crystal, space group, experiment, method, result
Rb2NaAs7 (rubidium sodium arsenide), "R3, rhombohedral", -, HSEsol, net moment 0.0 μB per atom
omega-phase Ti, -, bulk modulus = 138 GPa (ω), DFT (r2SCAN), bulk modulus 119 GPa